the sublimation La2(C5H4Me)4(OiPr)2(s) → La2(C5H4Me)4(OiPr)2(g), molecular crystal, space group P21/c, 2 formula units per primitive cell, hypothetical packing copied from the Y analogue by r2SCAN+rVV10//rev-vdW-DF2 (remark: the same calculation in rev-vdW-DF2 missed its lab check on differences between like compounds) => electronic energy change on sublimation (no vibrational terms) 176.1 kJ/mol, ΔH$_{sub}$(298 K) estimated as ΔE$_{static}$ − 2RT 171.1 kJ/mol
an As dangling bond (backed by two Ga and one Al) with added SH near the interface of Al2O3 on As-terminated GaAs(001), 1.0 Å into the GaAs from interface 2, the lower As-terminated (001) face of GaAs against Al2O3 by DFT-r2SCAN (remark: one site in one model; shallow levels aren't counted; a lower structure may be missing; the passivant also bonds to other atoms) => thermodynamically stable charge state for all Fermi levels in the GaAs gap 0.00 e
trimolybdenum silicide (Mo$_3$Si) (space group Pm$\bar{3}$n, No. 223), N interstitial ($\mathrm{N_{i}}$), lowest-energy site, N coordinated by 1 Si and 2 Mo, relative to gas-phase N$_2$ by RPBE on rescaled r2SCAN geometries (remark: not checked against measurements) => E$_{sol}$ (no ZPE) 2.60 eV, energy of dissolution (r2SCAN ZPVE included) 2.64 eV
layer of (100)-oriented o-Hf$_{0.5}$Zr$_{0.5}$O$_2$ with an amorphous SiO$_2$ underlayer, Zr atom (bonded to 1 H at 2.04 Å and 6 O at 2.05 to 2.28 Å; bonded to the added H; 1.4 Å into the orthorhombic Hf0.5Zr0.5O2 from the interface) at an O vacancy with added 2 H (charge 0; 0.3 Å into the amorphous SiO2 from the interface) in a stack by HSE06 ΔSCF (remark: atoms' shifts narrowly missed their lab check; one small model of the interface; the alloy is an ordered stand-in; atoms move off their sites) => ΔBE (Zr 3d, same atom, with defect minus without) -0.16 eV
GaN(10-10), with one NH2 on each top Ga and one H on each top N, after adsorbing 2.0 HF per nm², reaction HF(g) → HF(surface, split or whole), 0.99 nm² cell by r2SCAN+rVV10 (remark: not checked against measurements) => mean reaction energy between zero coverage and this coverage -1.47 eV, mean reaction energy between 1.0 nm⁻² and this coverage -1.51 eV
CHCCHCHCHC(ads) → CCHCHCHC(ads) + CH(ads) on Pt(111) by harmonic transition-state theory on optB88-vdW//rev-vdW-DF2 (remark: the same calculation in rev-vdW-DF2 missed its lab check on barriers) => 200 °C forward rate constant, log10(k/s⁻¹) 1.0, 300 °C forward rate constant, log10(k/s⁻¹) 3.2, 400 °C forward rate constant, log10(k/s⁻¹) 4.7, base-10 logarithm of the per-site reverse rate constant in s⁻¹ at 300 °C and unit coverages -1.3
α-cristobalite SiO$_2$(101) slab terminated by 4.9 single Si–OH groups per nm² of surface, etch step (*O)SiF3 + ClF3(g) → *OClF2 + SiF4(g) (ClF3 breaking the last Si-O back bond; once the site has reacted with 2 HF), periodic slab with a lateral area of 1.63 nm² by r2SCAN+rVV10 (remark: not checked against measurements; a better way to the gas may need less) => E$_{des}$ of the gaseous product 0.32 eV
amorphous In-Ga-O with In:Ga = 1:2, O atom (bonded to 3 Ga; 2.35 Å from the defect) at an O vacancy (charge 0; the missing O was bonded to 2 Ga; nearest metals Ga at 1.6 Å, Ga at 1.7 Å, Ga at 2.6 Å, In at 3.3 Å and In at 3.5 Å) by DFT-r2SCAN (remark: not checked against measurements; a learned potential made the glass; with the core hole its sign may differ) => initial-state ΔBE(O 1s) vs. the O mean in the defect-free film -0.12 eV, initial-state O 1s core-level binding energy shift relative to the same atom in the defect-free structure 0.07 eV
zinc-blende SiGe (space group F-43m), Nb on Si's site, an ordered alloy, charge 0, spin 1/2, about D2d symmetry, nucleus: Si with 4 Ge at 2.39 to 2.40 Å, 7.85 Å from the atom with the most spin, mean of 8 alike by PBEsol on HSE06 geometries => net spin within the atom's Voronoi cell 0.001 electrons
amorphous In-Ga oxide (In:Ga = 2:1), O atom (bonded to 3 In; 3.07 Å from the defect) at interstitial H (charge +1; as a hydroxyl; nearest metals In at 2.5 Å, In at 2.5 Å, In at 2.6 Å, In at 2.9 Å and Ga at 3.0 Å) by LAK on r2SCAN geometries (remark: such values missed their lab check; a learned potential made the glass) => nuclear quadrupole coupling constant C_Q of ¹⁷O 2.56 MHz
ordered Hf$_{0.5}$Zr$_{0.5}$O$_2$ (space group Pc, No. 7), Y-H pair ($\mathrm{Y_{Hf}}$–$\mathrm{H_{i}}$), chemically ordered alloy, most stable configuration at every charge state by DFT-r2SCAN (remark: not checked against measurements) => (0/2−) CTL above the VBM 3.19 eV, linear pressure coefficient of ε(0/-2) − E$_{VBM}$ 5 meV/GPa, shift per unit pressure of the (0/-2) trap depth measured from the conduction band edge, E$_C$ − E$_T$ 8 meV/GPa
bimolecular gas-phase exchange HfH$_2$Cl$_2$ + AlH$_3$ → HfH$_3$Cl + AlH$_2$Cl by PBE0-D3(BJ)//ωB97X-D3(BJ) (remark: not checked against measurements) => heat of reaction ΔH at 298 K 56.5 kJ/mol
niobium metal (Nb), $\mathrm{V_{Nb}}$-mediated $\mathrm{Mg_{Nb}}$ diffusion, path: the lowest for long-range travel by DFT-PBEsol (remark: this method makes the host too soft in shear; a rival form or path lies close; this method missed its lab check) => diffusion barrier at -1.5% volume change under isotropic (hydrostatic) strain 0.606 eV, diffusion barrier at +1.5% volume change under isotropic (hydrostatic) strain 0.615 eV, migration energy at -2% biaxial strain in the (110) plane for the most favorable orientation 0.553 eV, migration energy at +2% biaxial strain in the (110) plane for the most favorable orientation 0.554 eV, activation energy for migration in the most favorable orientation, uniaxially stressed along [100] to -1% strain 0.598 eV, activation energy for migration in the most favorable orientation, uniaxially stressed along [100] to +1% strain 0.592 eV
amorphous In-Zn oxide (In:Zn = 1:1), Zn atom (bonded to 4 O; 3.26 Å from the defect) at an O vacancy with one H 4.2 Å away (charge +1; as H on metal; the missing O was bonded to 3 In and 1 Zn; the metals nearest to the vacant site are In at 2.0 Å, In at 2.3 Å, In at 2.5 Å, Zn at 2.6 Å and Zn at 2.6 Å) by LAK on r2SCAN geometries (remark: such values missed their lab check; a learned potential made the glass) => zinc-67 quadrupolar coupling C_Q -19.9 MHz
an N vacancy near the interface of SiO2 on Si3N4 (model 2), 1.2 Å into the amorphous Si3N4 from interface 2, at a site bonded to 3 Si by HISS (remark: one site in one model; the defect moves or rebonds away from this site; the same calculation in HSE06 missed its lab check) => defect effective U parameter centered on charge state 0 -1.55 eV
sublimation Nb2(OiPr)8(OMe)2(s) → Nb2(OiPr)8(OMe)2(g), molecular crystal, P$\bar{1}$, Z = 1 per primitive cell, hypothetical packing taken from the Ta analogue by r2SCAN+rVV10//rev-vdW-DF2 (remark: the same calculation in rev-vdW-DF2 missed its lab check on differences between like compounds) => electronic energy change on sublimation (no vibrational terms) 152.4 kJ/mol, ΔH$_{subl}$ at T = 298 K 150.1 kJ/mol
Si vacancy near the Si$_3$N$_4$/Si(111) interface, depth 1.7 Å in Si (interface 1), site coordinated by 4 Si by DFT-r2SCAN (remark: one site in one model; shallow levels aren't counted; the defect moves or rebonds away from this site) => thermodynamically stable charge state across the entire band gap of Si 0.00 e
θ-aluminium oxide, $\mathrm{V_{O}}$-mediated $\mathrm{N_{O}}$ diffusion, path: the lowest for long-range travel along one line, charge -1 by DD-r2SCAN (remark: not checked against measurements) => barrier height for migration 4.84 eV
atomic Al adsorbed on Al/Rh-terminated RhAl(110) precovered with 5.9 Cl per nm², simulation cell of 1.01 nm² in the surface plane by RPBE//rev-vdW-DF2 (remark: the same calculation in rev-vdW-DF2 missed its lab check on clean surfaces; an adsorbed state may be short-lived) => formation energy with respect to Al(s) 0.25 eV, change in adsorption energy relative to the clean surface (positive = weaker binding) 0.61 eV
bare RuAl(110), ordered monolayer of the alcohol C12H26O (R-OH → RO* + ½ H2, R = dodecyl), 3.19 molecules per nm², 2 per cell by BEEF-vdW on rev-vdW-DF2 geometries (remark: not checked against measurements; r2SCAN+rVV10's magnetism here may be an artefact) => monolayer formation energy per molecule from the uncoated substrate and the vapor (negative values favorable) -1.50 eV, WF of the uncoated surface 4.91 eV
reaction [Co(H$_2$PO$_4$)(H$_2$O)$_5$]²⁺ + H$_2$PO$_4$⁻ ⇌ [Co(H$_2$PO$_4$)$_2$(H$_2$O)$_4$]⁺ + H$_2$O in aqueous solution, ligand, in any protonation state: phosphate by ωB97M-V/C-PCM//B3LYP-D4 with no outer waters (remark: the same calculation in ωB97M-V/SMD missed its lab check) => log₁₀ K$_{bind}$ (25 °C) 17.9
bare AlN(10$\bar{1}$0) surface, C atom (in C9H17N2Zr; bonded to 3 H and N; one of 4 alike) of reacted ZrCp(NMe2)3 (split into C9H17N2Zr (on Al and N) and C2H6N (on Al)), surface concentration Γ = 0.59 nm⁻² by HSE06 ΔSCF on r2SCAN+rVV10 geometries (remark: not checked against measurements; other products may be lower) => shift in C 1s binding energy from that of C bonded to 3 H and N in tris(dimethylamido)cyclopentadienylzirconium vapour -0.28 eV
rock-salt SrO supercell with 4 of its 16 Sr atoms replaced by Mg, single quasirandom supercell, lattice fixed at its zero-stress parameters, P1 symmetry, a ≤ b ≤ c in pseudocubic notation, single-domain state at 0 K by DFT (LDA) (remark: the same calculation in r2SCAN+rVV10 missed its lab check) => ⟨ε$_s$⟩ 22.8, static dielectric tensor component ε$_{aa}$ 28.0, ε$_b$(0) 18.9, c-axis static dielectric constant 21.7
monoclinic hafnium dioxide (space group P2$_1$/c, No. 14), In-N pair ($\mathrm{In_{Hf}}$–$\mathrm{N_{O}}$), charge +3, spin 1/2, on the O site with 3 Hf at a mean 2.08 Å, about C1 symmetry, nucleus: Hf with 7 O at 2.02 to 2.24 Å and 1 N at 2.58 Å, 2.58 Å from the atom with the most spin by r2SCAN on HSE06 geometries => net spin within the atom's Voronoi cell 0.002 electrons
Ni (space group Fm-3m), free-standing 1.4 nm thick (111) film, 7 atomic layers by r2SCAN on rescaled PBEsol geometries (remark: this method missed its lab check on elements' work functions) => WF 4.86 eV
unmodified aluminum (111), ordered monolayer of the phosphonic acid C11H25O3P (R-PO(OH)2 → RPO3H* + ½ H2, R = undecyl), Γ = 4.15 molecules nm⁻², 2/cell by r2SCAN+rVV10 on rev-vdW-DF2 geometries (remark: this kind of calculation missed its lab check; such changes were mostly too negative; a thicker slab binds a little more weakly) => work function shift relative to the uncoated surface -1.86 eV
the aqueous cleavage of the Si-Si bond of SiH(SiH3)(OH)-SiH3 (a cluster model of silicon) by water (helped by NH3), 3 further explicit waters, etchant at 1 mol/L, associative path by DLPNO-CCSD(T)/CBS//B3LYP-D4 plus ωB97M-V/SMD solvation (remark: this method missed its lab check) => G$_{rel}$ of the product complex (25 °C, reference: infinitely separated reactants) -61.2 kJ/mol
bixbyite yttrium(III) oxide, oxygen–yttrium divacancy ($\mathrm{V_{O}}$–$\mathrm{V_{Y}}$), charge 0, spin 1/2, on the Y site with 6 O at a mean 2.28 Å, about C1 symmetry, nucleus: O with 3 Y at 2.18 to 2.21 Å, 3.18 Å from the atom with the most spin by DD-PBE0 on HSE06 geometries (remark: this charge is never the stable one) => isotropic hyperfine interaction with the oxygen-17 nucleus -4.35 MHz, uniaxial hyperfine constant b of the oxygen-17 nucleus (A∥ = a + 2b) -3.93 MHz, ¹⁷O nuclear quadrupole coupling e²Qq/h -0.75 MHz, net spin within the atom's Voronoi cell 0.021 electrons
hexagonal La2O3 (space group P-3m1), Sb on La's site, charge -1, spin 1/2, about Cs symmetry, nucleus: La with 7 O at 2.33 to 2.79 Å, 3.93 Å from the atom with the most spin by DFT-HSE06 (remark: this charge is never the stable one; the isotropic part lacks core polarization) => eigenvalue of the ¹³⁹La hyperfine interaction tensor with the smallest absolute value 5.41 MHz, intermediate-magnitude principal value of the ¹³⁹La hyperfine tensor 5.67 MHz, largest-magnitude principal value of the ¹³⁹La hyperfine tensor 10.7 MHz
La–Sc co-doped polar o-phase ZrO$_2$ (Pca2_1) with La on 3.12% and Sc on 3.12% of cation sites, compensated by vacancies on 1.56% of O sites, σ = 0, single SQS configuration, Zr$_{30}$LaScO$_{63}$ by DFT-r2SCAN (remark: not checked against measurements) => ε$_∞$ (mean) 5.00
Ge vacancy near the Al$_2$O$_3$/Ge(001) interface, 4-fold Ge-coordinated site in Ge, 4.7 Å away from interface 1, where the upper Ge(001) face meets Al$_2$O$_3$ by DFT-HSE06 (remark: one site in one model; one charge is only metastable; not converged with the cell's size; this method missed its lab check) => (0/-2) charge transition level above the VBM of amorphous Al$_2$O$_3$ 2.25 eV, CTL (0/-2) depth below the a-Al$_2$O$_3$ CBM 3.19 eV, energy of the -1/-2 charge transition level above the valence-band maximum of germanium -0.12 eV, CTL (-1/-2) depth below the Ge CBM 0.78 eV, (-1/-2) charge transition level above the VBM of amorphous Al$_2$O$_3$ 2.16 eV, CTL (-1/-2) depth below the a-Al$_2$O$_3$ CBM 3.28 eV
Hf(HBr)NBr$_2$ on Hf/N-terminated HfN(100) by r2SCAN+rVV10//rev-vdW-DF2 (remark: the same calculation in rev-vdW-DF2 missed its lab check) => reaction energy to form it from solid hafnium and gaseous HBr, NH$_3$ and H$_2$ -6.81 eV